| Crystal | Case | Functional | Remark | Minimum energy thermochemically required for the reaction at 0 K [eV] |
|---|---|---|---|---|
| gas-phase dissociative electron attachment e⁻ + AlMe(SiMe3) → Al(SiMe3) + CH3⁻ | - | ωB97M-V//ωB97X-D3(BJ) | not checked against measurements | 2.08 |
| gas-phase dissociative ionization e⁻ + PhPO3H2 → C6H6O2P (SMILES O=[P](O)c1ccccc1) + OH⁺ + 2 e⁻ | parent molecule: phenylphosphonic acid | PBE0-D3(BJ)//ωB97X-D3(BJ) | not checked against measurements | 17.82 |
| Br⁻ + CHClI⁺ ion-pair channel of gas-phase CHClBrI under electron impact | - | PBE0-D3(BJ)//ωB97X-D3(BJ) | not checked against measurements | 7.22 |
| gas-phase dipolar dissociation e⁻ + HfI → Hf⁺ + I⁻ + e⁻ | - | CCSD(T)//ωB97X-D3(BJ) | not checked against measurements; an atom's spin-orbit lowering may be too small | 6.95 |
| Cl⁻ + RuBr3⁺ ion-pair channel of gas-phase RuClBr3 under electron impact | - | PBE0-D3(BJ)//ωB97X-D3(BJ) | not checked against measurements; a ground state's spin is unsure | 8.07 |
| gas-phase dissociative ionization e⁻ + Si(vinyl)F → Si(vinyl)⁺ + F + 2 e⁻ | - | r²SCAN-D4//ωB97X-D3(BJ) | not checked against measurements | 13.07 |
| gas-phase EI fragmentation pathway SnCl2(AsH3) + e⁻ → [SnCl2]⁺ + AsH3 + 2e⁻ | - | PBE0-D3(BJ)//ωB97X-D3(BJ) | not checked against measurements | 10.24 |
| ionizing collision of an electron with a free NbO2Cl molecule producing NbOCl + O⁺ + 2e | - | ωB97M-V//ωB97X-D3(BJ) | not checked against measurements | 20.38 |
| Cl⁻ + InCl(NiPr2)⁺ ion-pair channel of gas-phase InCl2(NiPr2) under electron impact | - | B2GP-PLYP-D3(BJ)//ωB97X-D3(BJ) | not checked against measurements | 6.88 |
| gas-phase dissociative ionization e⁻ + GeCl3(acac) → GeCl2(acac)⁺ + Cl + 2 e⁻ | acac: acetylacetonato | B2GP-PLYP-D3(BJ)//ωB97X-D3(BJ) | not checked against measurements | 9.31 |
| polar dissociation of an isolated Pt(CO)2(NH3) molecule to Pt(CO)2⁻ and NH3⁺ by electron impact | - | ωB97M-V//ωB97X-D3(BJ) | not checked against measurements | 9.74 |
| gas-phase dissociative ionization e⁻ + BCl2(NEt2) → BCl2 + NEt2⁺ (rearranged) + 2 e⁻ | - | PBE0-D3(BJ)//ωB97X-D3(BJ) | not checked against measurements | 10.34 |